First-principles data

| compound | symmetry | system | theory | remark | result | experiment |
|---|---|---|---|---|---|---|
| NbS2Cl2 | No. 12 | (010) surface plane, 2 Cl termination above Nb, from the bulk band edges | HSE06 | - | IP 6.9 eV | - |
| bismuth(III) sulfate (Bi2(SO4)3) | No. 15 | - | r2SCAN | - | ΔHf -1.5 eV per atom | Bi2(SO4)3 (phase not stated): formation enthalpy = -607.1 kcal/mol, or -1.549 eV/atom (298 K) |
| ordered MgTe0.5Se0.5 | No. 122 | point defect Te_Se | r2SCAN+rVV10 with HSE06 band edges | - | (+1/0) CTL above the VBM 0.22 eV; (+1/0) CTL below the CBM 3.05 eV | - |
| SnBaSi3O9 | No. 188 | point defect Tm_Ba | r2SCAN with HSE06 band edges | - | number of unpaired spins in the +1 charge state (4f electrons not counted) 0.00; number of unpaired spins in the 0 charge state (4f electrons not counted) 1; number of unpaired spins in the -1 charge state (4f electrons not counted) 0.00 | - |
| GaPt2Ti2Sb | No. 122 | (101) surface plane, a half layer of Pt termination above TiSb, Pt and TiGa, from the bulk band edges | HSE06 | - | electron affinity 3.3 eV | - |
| zircon-type LuVO4 | I41/amd | Lu vacancy | r2SCAN with HSE06 band edges | further charges may be stable | (+3/+2) CTL above the VBM 0.09 eV; (+3/+2) CTL below the CBM 4.39 eV; (+2/+1) CTL above the VBM 0.57 eV; (+2/+1) CTL below the CBM 3.91 eV; (+1/-1) CTL above the VBM 1.32 eV; (+1/-1) CTL below the CBM 3.16 eV | - |
| RhNiF6 | No. 148 | - | r2SCAN | - | theoretical Eg (direct) 0.39 eV | - |
| rutile germania | No. 136 | V_Ge–As_Ge | r2SCAN | the host may rearrange around As_Ge–v_Ge(0); As_Ge–v_Ge can rearrange into a lower defect; the host may rearrange around v_Ge(-1); v_Ge can rearrange into a lower defect | E_bind (isolated defects minus complex) for (As_Ge-V_Ge)⁰ formed from As_Ge⁺¹ + V_Ge⁻¹ 0.97 eV | - |
| vendidaite (Al2(SO4)(OH)3Cl·6H2O) | - | (31-1) surface plane, H (out of O2H3) termination above 2 H, a half layer of O, H, O2H2 (out of O2H3) and OH | r2SCAN+rVV10 | - | perpendicular relaxation of the outermost hydrogen atoms away from the slab's central plane -0.58 Å | - |
| triclinic magnesium pyrovanadate | - | neutral point defect Vac_V, site 2i at 0.46 0.15 0.36, V-rich | r2SCAN | - | formation energy before relaxation 17.29 eV; change in net magnetic moment 1 Bohr magnetons | - |
| chalcopyrite Ga0.5Al0.5As | No. 122 | (110) surface plane, GaAlAs2 termination above GaAlAs2 | r2SCAN | - | perpendicular relaxation of the outermost arsenic atoms away from the slab's central plane 0.22 Å; perpendicular relaxation of the outermost gallium atoms away from the slab's central plane -0.45 Å; perpendicular relaxation of the outermost aluminum atoms away from the slab's central plane -0.46 Å | - |
| Sr2RhF7 | P21/c | (10-2) surface, ending in F over 2 F, F and F, from the bulk band edges | r2SCAN | - | electron affinity 4.1 eV | - |